Calculated properties

When a two-dimensional structure of Pt3NiO8 (space group R-3m) (1 layer) is calculated with DFT-PBEsol, the harmonic mean of the directional hole effective masses is 3.454 m_e.

When LiAgPbMnCl6 (space group R3) is calculated with HISS, the bulk elastic modulus is 30 GPa.

When the (010) surface of Cs2Pb2STe2 (space group C2/m) (5.2 Å film) is calculated with DFT-PBEsol, the γ_surf is 0.15 J m-2.

We ran DFT-r2SCAN on a neutral Al-on-Pd antisite in BaSrPdAl (space group R3m) (28-atom cell) and found that its average outward displacement of the defect's nearest neighbors is 0.058 Å and its max. displacement of host atoms is 0.058 Å.